Computed values

According to r2SCAN meta-GGA, an O atom (bonded to 2 Ga and 1 Zn; 3.81 Å from the defect) at an O vacancy (charge +2; the missing O was bonded to 1 Ga and 2 Zn; nearest metals Zn at 2.2 Å, Ga at 2.3 Å, Zn at 2.5 Å, Zn at 3.1 Å and Ga at 3.7 Å) in low-density a-InGaZnO4 (ρ = 5.53 g/cm³) (remark: such values missed their lab check; a learned potential made the glass) has a ¹⁷O QCC (C_Q) of 5.04 MHz and an EFG asymmetry parameter η of 0.48.

At the r2SCAN-D4//PBE0-D3(BJ) level, the gas-phase reaction SiF3(NEt2) → SiF3(NHEt) + C2H4 (remark: not checked against measurements) shows a one-step enthalpy of the transition state relative to the reactants at 298 K of 283.5 kJ/mol.

According to PBE0-D3(BJ)//ωB97X-D3(BJ), the gas-phase dissociative electron attachment e⁻ + RhCp(CO)(PH3) → RhCp(CO)⁻ + PH3 (remark: not checked against measurements) has a thermodynamic energy threshold E_thr at 0 K of 0.57 eV.

According to PBEsol on HSE06 geometries, P on Ge's site next to a vacancy of Si in zinc-blende SiGe (space group F-43m) (an ordered alloy, charge 0, spin 1/2, about Cs symmetry, nucleus: Ge with 3 Si at 2.40 Å, with the most spin) has a local spin population from Voronoi analysis of 0.306 electrons.

At the r2SCAN+rVV10 level, a surface Mo atom (bonded to 10 Mo, and to 2 Cl and Mo of the adsorbate; 0.3 Å above the adsorbate-free surface's top heavy atom; one of 2 alike) beside reacted MoCl5 (split into ClMo (on Mo) and 4 × Cl (on Mo)) on adsorbate-free Mo(110) (areal coverage of 0.89 per square nanometer) (remark: other products may be lower) shows a shortest Mo–Mo bond length of 2.72 Å, a longest Mo-Mo bond distance of 3.27 Å, a d(Mo–Cl_ads) of 2.59 Å and a Mo–Mo(adsorbate) bond length of 2.70 Å.

At the ωB97M-V/C-PCM//B3LYP-D4 level, aqueous-phase HF attack cleaving the B–O linkage of a B(OH)F-OSi(OH)3 cluster representing borosilicate glass (3 additional explicit water molecules, 1 M etchant, associative mechanism) (remark: this method missed its lab check) shows a Gibbs free energy of the reactant complex relative to the separated reactants at 25 °C of 30.9 kJ/mol, a Gibbs free energy of the first transition state (B-F bond formation and H transfer) relative to the separated reactants at 25 °C of 47.5 kJ/mol, a relative Gibbs energy of intermediate 1 (adduct, 25 °C, separated reactants = 0) of -0.5 kJ/mol, a second-intermediate free energy referenced to the free reactants (adduct, 25 °C) of 11.0 kJ/mol, a Gibbs free energy of TS3 (B-O bond cleavage) relative to the separated reactants at 25 °C of 25.6 kJ/mol and a ΔG(separated reactants → product complex) at 25 °C of 10.9 kJ/mol.

According to rev-vdW-DF2//r2SCAN+rVV10, the etch step (*O)2SiF2 + H2O(g) → (*O)SiF2(OH) + *OH (H2O breaking the Si-O back bond; once the site has reacted with 1 HF) on amorphous SiO2 terminated with free OH groups at 1.4 per nm² (Si site with initial bond lengths Si-F 1.58, 1.58 Å and Si-O 1.59, 1.60 Å, breaking the 1.60 Å bond, 1.45 nm² cell) (remark: r2SCAN+rVV10 missed its lab check on barriers; one patch of a glass that a learned potential made; one site of one small amorphous model; the surface is metastable, as it has a lower form) has a barrier height ΔE‡ above the adsorbed pre-reaction complex of 0.96 eV, an ETS (relative to separated reactants) of 0.61 eV, a ΔE‡_rev of 0.66 eV and an overall activation energy (maximum energy increase from any state to any subsequent state) of 0.96 eV.

According to BEEF-vdW on rescaled rev-vdW-DF2 geometries, the Ni_Mo defect 4.1 Å beneath the Si-terminated (110) surface of Mo3Si (remark: the same calculation in rev-vdW-DF2 missed its lab check on pure metals) has an energy of substituting an atom from ferromagnetic solid nickel for molybdenum, with the removed atom going to solid molybdenum of 1.12 eV.

According to r2SCAN ΔSCF on r2SCAN+rVV10 geometries, a surface Al atom (bonded to 3 N, and to Cl of the adsorbate; 1.8 Å below the adsorbate-free surface's top heavy atom) beside reacted SiCl4 (split into Cl3Si (on F) and Cl (on Al)) on AlN(0001), with three F for every four top Al atoms (coverage 1.00 per nm²) (remark: its lab check passed, but had no case like this; the slab has an unscreened polarization field; other products may be lower) has a core-hole screening contribution to the Al 2p3/2 BE shift relative to the substrate signal of 0.11 eV.

At the ωB97M-V/SMD//B3LYP-D4 with no outer waters level, [TiO(C2H2O4)(H2O)4]2+ in water (distorted octahedral, singlet, ligand bound by 1 carboxyl O, protonated at carboxyl O ×2; ligand, in any protonation state: oxalate) shows a Ti charge in Knizia's intrinsic atomic orbital scheme of 1.45 e, an intrinsic atomic orbital charge on the oxalate ligand of 0.18 e, an average IAO charge per water ligand of 0.22 e, a net charge on the oxo O atom from IAO population analysis of -0.52 e and a charge of the most positive hydrogen atom in the intrinsic atomic orbital basis of 0.457 e.

At the r2SCAN-D4//ωB97X-D3(BJ) level, gaseous ZrF4(PMe3) (name: tetrafluoro(trimethylphosphine)zirconium) (remark: not checked against measurements) shows a VIE of 9.41 eV and an AIE of 8.16 eV.

At the RPBE level, N_i in Al3 Ru2 (space group I4/mmm, no. 139) (remark: not checked against measurements) shows a formation energy relative to the most stable N site in the extreme Ru-rich limit, where a native defect has zero formation energy of 0.00 eV, a formation energy relative to the most stable N site in the extreme Al-rich limit, where a native defect has zero formation energy of 0.18 eV and a defect formation energy relative to the lowest-energy N site, with chemical potentials halfway between their extremes of 0.00 eV.